Calculated properties

We ran HSE06 on Rb4B9S9 (P-1) and found that its calculated least direct gap is 4.10 eV and its calculated band gap with spin-orbit coupling is 4.06 eV.
We ran HSE06 on Sn2As2Te5 (P-3m1) and found that its calculated least direct gap is 0.31 eV.